Simulation summary

compound	space group	system	method	remark	result
SZr2	P-3m1, No. 164	Cl_{S} defect, sublattice concentration 1/9	HSE06	doubtful	substitution energy 2.14 eV
Ga3S2Se	Cm, No. 8	two-dimensional crystal, thickness of 2 layers	rVV10	doubtful	ionization energy 5.62 eV
CuNi3(110) surface	P4/mmm, No. 123	8.7 Å slab	LDA	-	vacuum work function 5.24 eV
EuTl3(111) surface	Pm-3m, No. 221	8.2 Å slab	r2SCAN	-	E_surf 0.55 J/m²
AgCl6LiPb2	R3, No. 146	-	r2SCAN	-	theoretical max. energy gap near E_F 3.763 eV; theoretical E_gap (HOMO-LUMO) 3.763 eV
C3Si4Sn(11-20) surface	R3m, No. 160	8.3 Å slab	r2SCAN	-	theoretical bandgap 0.00 eV
Ba3LaMg4	P4/mmm, No. 123	Ca_{La} defect, sublattice concentration 1/4	r2SCAN+D3(BJ)-ATM	-	substitution energy 0.07 eV
Al5Ti4(110) surface	I4/mmm, No. 139	18.3 Å slab	HISS	-	density of states within about 0.2 eV of the Fermi energy 0.521 states/eV per atom
HfMgSn2(10-10) surface	R-3m, No. 166	8.6 Å slab	HSE12	-	theoretical bandgap 0.00 eV
SiC	Amm2	neutral Si-on-C antisite (next to 1 C), 48-atom cell, C-rich	r2SCAN	doubtful: the cell isn't fully relaxed	energy of formation 0.90 eV
Nb2Ni3Si Laves phase	-	v_{Nb}⁰ defect, vs. pure elements, 36 atoms/cell	r2SCAN+rVV10	doubtful: it includes the strain energy of another functional's geometry	energy of formation 2.00 eV
Cr2O6Re(100) surface	P4_2/mnm, No. 136	4.5 Å slab	PBEsol	-	E_surf 1.44 J/m²